Computed values

At the r²SCAN level, Hf3S8Sr2 (C2/m, No. 12) (at p = 6 GPa) shows a lowest Γ-point phonon frequency excluding acoustic modes (imaginary reported as negative) of 61.40 1/cm, a mean electronic dielectric constant ε_∞ of 6.126 and an orientationally averaged refractive index in the long-wavelength limit of 2.475. At the MACE-MPA-0 (machine-learned potential) level, Ba4SnSiO8 (Pm) (remark: without LO-TO splitting) shows a maximum zone-center phonon frequency (no LO-TO splitting) of 814 1/cm. At the PET-OMat-S (machine-learned potential) level, Mo3V5 (Pmm2, No. 25) shows an average volume per atom of 14 Å^3/atom. According to LDA, HgTe3Zn2 (P3m1, No. 156) has a lowest Γ-point phonon frequency excluding acoustic modes (imaginary reported as negative) of 24.54 1/cm. According to r2SCAN+D3(BJ), HfRuI2Br4 (C2/m) (remark: doubtful) has a CBM effective mass of 0.73 m₀. According to r²SCAN, CGeSi2 (Pmm2, No. 25) (uniaxial strain ε = -2.25% along [010]) has an average volume per atom of 15 Å^3/atom. According to r²SCAN, AlCd2LiO4 (I-42m, No. 121) has a lowest Γ-point phonon frequency excluding acoustic modes (imaginary reported as negative) of 113.3 1/cm, a mean electronic dielectric constant ε_∞ of 3.674 and an orientationally averaged refractive index in the long-wavelength limit of 1.917. At the PET-MAD-S 1.6 (machine-learned potential) level, Au3Mg2Y2Zn (I4mm, No. 107) shows an arithmetic mean of the Voigt and Reuss shear moduli of 26.90 GPa, an isotropic Young's modulus in the Voigt–Reuss–Hill (VRH) scheme of 71.60 GPa, a c11 of 114.7 GPa, a c12 of 25.76 GPa, a c13 of 62.64 GPa and a c33 of 113.6 GPa.